Computed values

Within PBEsol ΔSCF on r²SCAN+rVV10 geometries, a surface O atom (bonded to 2 Si; 3.8 Å below the adsorbate-free surface's top heavy atom) beside reacted XeF2 (split into Xe (with no bond to the surface), CH3F (with CH3 from the slab, with no bond to the surface) and F (on Si)) on amorphous SiO2 with a surface Si-CH3 density of 4.1 nm⁻² (adsorbate coverage of 0.69 per nm²) (remark: its lab check passed, but had no case like this; one small patch, and a learned potential made the glass; other products may be lower) is found to have an O 1s core-electron binding energy (CEBE) from the adsorbate-free substrate's vacuum level on a scale anchored to one measured line of 537.26 eV and a ΔBE(O 1s) vs. the substrate peak of -0.05 eV.